formula; symmetry; system; method; remark; calculated minimum direct band gap [eV]; lab value
LaAlO₃; No. 156; -; HSE03; -; 3.708; LaAlO3 (perovskite, R-3c): band gap = 5.6 eV
Mo₄S₇Se; No. 6; uniaxial strain ∥ [010]: +2.25%; GFN1-xTB (tight binding); doubtful: it relaxed to a cell whose proportions differ from the given one's by over 8%; 1.024; -
LiBiO₃; No. 167; -; HSE06@PBE; -; 1.935; LiBiO3 (Pccn): optical gap = 1.7 eV (diffuse reflectance)
Li₂SrCdSb₂; No. 26; -; HSE06+D3(BJ); -; 1.063; -